First-principles data

HfRh4In3 (space group I4/mmm, No. 139) by r2SCAN+rVV10 => net spin moment 0.00 μ_B/atom
Ag16Hg8FeSn7Se8S24 (space group Cm, No. 8) by r2SCAN+rVV10 (remark: the magnetic order is undecided) => net spin moment 0.06 μ_B/atom
TaW3 (space group Fm-3m, No. 225) by r2SCAN => E_form -0.09 eV atom⁻¹
CaPd2Si2 (space group I4/mmm, No. 139) by RPBE => E_ads(H) from RPBE -0.18 eV
AgZnGaSe3 (space group Cm, No. 8) by r2SCAN => net spin moment 0.00 μ_B/atom
Zn3Te2Se (space group Imm2, No. 44) by r2SCAN => net spin moment 0.00 μ_B/atom
ZnBeO2 (space group Pna21) by r2SCAN => density 4.89 g cm⁻³, energy relative to competing phases 27 meV/atom, cohesive energy 4.99 eV atom⁻¹
Mo3Si4 (space group I4/mmm, No. 139) by r2SCAN => density 6.94 g cm⁻³, energy relative to competing phases 34 meV/atom, cohesive energy 5.49 eV atom⁻¹, N(EF) 0.24 per eV per atom
trititanium pentoxide (space group C2/m, No. 12), neutral vacant O site (Va_O) by r2SCAN+U => change in net magnetic moment per vacancy 0.00 μ_B
GaTiSbO6 (space group P42nm) by r2SCAN => E_form -2.29 eV atom⁻¹
Ta24W7Mn (space group Fmmm) by r2SCAN => bulk modulus B0 225 GPa
Pb31TcSe32 (space group I4/mmm, No. 139) by r2SCAN+rVV10 => shear modulus 30 GPa, Young's modulus 76 GPa